the (11-20) LaAgPb surface (space group P6_3mc, #186) (9.7 Å thick film) was studied in r2SCAN meta-GGA, where its near-Fermi-level density of states (DOS, window half-width ≈ 0.2 eV) equals 0.263 states/eV per atom.

A thin film exposing the (110) face of TiTaWAl (thickness ≈ 12 Å, Ga substituted for the outermost Al) was studied in SOGGA, where its near-Fermi-level density of states (DOS, window half-width ≈ 0.2 eV) equals 0.762 states/eV per atom.

the (10-11) Ir4Rh surface (space group R-3m, #166) (4.7 Å thick film) was studied in r2SCAN meta-GGA, where its near-Fermi-level density of states (DOS, window half-width ≈ 0.2 eV) equals 1.409 states/eV per atom.

Within HSE06 hybrid DFT, the (311) surface of Ir2Si (space group Fm-3m) (11.8 Å film) is found to have a near-Fermi-level density of states (DOS, window half-width ≈ 0.2 eV) of 0.480 states/eV per atom.

the (110) Ba3O2 surface (space group I4_1md, #109) (10.9 Å thick film) was studied in r2SCAN meta-GGA, where its near-Fermi-level density of states (DOS, window half-width ≈ 0.2 eV) equals 0.503 states/eV per atom.

Y3C (space group R-3m, #166) was studied in rMS-RPBEl, where its near-Fermi-level density of states (DOS, window half-width ≈ 0.2 eV) equals 1.148 states/eV per atom and its Fermi velocity averaged over the Fermi surface equals 1.758 10⁵ m/s.

TaPd3 (space group Pmmn) was studied in HISS, where its near-Fermi-level density of states (DOS, window half-width ≈ 0.2 eV) equals 0.349 states/eV per atom.

the (100) Fe7Co surface (space group I4/mmm, #139) (5.9 Å thick film) was studied in HSE06 hybrid DFT, where its near-Fermi-level density of states (DOS, window half-width ≈ 0.2 eV) equals 0.299 states/eV per atom, its spin polarization near E_F equals -37.48 % and its maximum spin magnetic moment on a single atom equals 3.233 μB.